First-principles data

GeHfO10W2 (No. 25), -2% isotropic strain within the (001) plane by DFT (PBEsol) → volume per atom 12.2 Å3/atom
C3Ge2Pb5 (No. 156) by PET-MAD-S 1.6 (machine-learned potential) → volume per atom 23.9 Å3/atom
CoMoSi (No. 216) by r2SCAN meta-GGA → volume per atom 14.0 Å3/atom
Hf2Se6Zr (No. 164) by PET-OMAD-S+D3(BJ) (machine-learned potential) → volume per atom 22.5 Å3/atom
CdO7Zn6 (No. 160) by DFT-LDA → volume per atom 12.0 Å3/atom
BiLi4Nb2O12Ta (No. 146), +1.5% strain applied along the [0001] axis by SevenNet-l3i5 (machine-learned potential) → volume per atom 11.3 Å3/atom
CuIn2 (No. 225) by DFT (PBE) → volume per atom 21.7 Å3/atom
AlB5N6 (No. 187) by PBE+D3(BJ) → volume per atom 10.2 Å3/atom